First-principles data

aqueous [Cr(NH3)4(H2O)2]³⁺, octahedral, quartet
functional: B3LYP-D4/C-PCM with no outer waters
shortest bond length from Cr to ammonia: 2.056 Å
longest bond length from Cr to ammonia: 2.081 Å
chromium–water bond length: 2.046 angstrom

[Cr(NH$_3$)$_4$(OH)(H$_2$O)]²⁺ complex in water, octahedral coordination, spin quartet
functional: B3LYP-D4/C-PCM with no outer waters
shortest bond length from Cr to ammonia: 2.071 Å
longest bond length from Cr to ammonia: 2.124 Å
length of the Cr–O(H) bond: 1.897 angstrom
chromium–water bond length: 2.080 angstrom